At the r2SCAN level, the (100) surface of BaMg2O3 (barium magnesium oxide) [Immm] (film 5.3 angstroms in thickness) shows a surface energy γ of 1.44 J m⁻². At the BEEF-vdW level, a two-dimensional crystal of VPtSe4 (vanadium platinum selenide) [C2/m] (1L) (remark: doubtful: it includes the strain energy of another functional's geometry) shows a ΔEf of -0.40 eV/atom. According to PBEsol, Se substituting for S (site 2 of 5) in In2SnS5 [P1] (1 in 20) has a substitution energy E_sub of 0.07 eV. At the SevenNet-0 (machine-learned potential) level, a mercury-on-thallium substitution (HgTl) (site 1 of 2) in CsRbTl2I4 (cesium rubidium thallium iodide) [P2/m] (on 1 of 8 sublattice sites) shows a substitution energy E_sub of 1.26 eV. At the r2SCAN level, a neutral vacant nitrogen site (VN) in anti-ReO3-type Na3N (32 atoms/cell) shows an average outward movement of the atoms coordinating the defect site of 0.111 Å and a maximum atomic displacement in the host lattice of 0.111 Å. According to r2SCAN, the (010) surface of Ca-La-Ni-Cu compound CaLaNiCu [Amm2] (film 5.9 angstroms in thickness) has an average nearest-neighbor distance of 2.711 Å, a film thickness t from the outermost nuclear positions of 4.116 Å and a minimum distance between any two atoms of 2.460 Å. At the r2SCAN level, a neutral Pd vacancy in L11 PdAg [R-3m] (32-atom cell) shows an electronic density of states near the Fermi level (within about 0.4 eV) of 0.439 states/eV per atom. At the HSE12s level, the (110) surface of Ca-La-Cu-Ga compound CaLaCuGa [F-43m] (film 7.7 angstroms in thickness) shows a WF of 3.25 eV.